Compound	System	Functional	Mean Bader charge on K atoms [e]	Mean Bader charge on Hf atoms [e]	Mean Bader charge on Zr atoms [e]	Mean Bader charge on O atoms [e]
potassium-doped Hf0.5Zr0.5O2, antipolar orthorhombic phase (Pbca), 6.25% of cation sites doped, 4.69% of oxygen sites vacant as compensation	cell and ions relaxed to zero stress, single Hf15Zr15K2O61 SQS cell	r²SCAN+rVV10	0.81	2.72	2.67	-1.35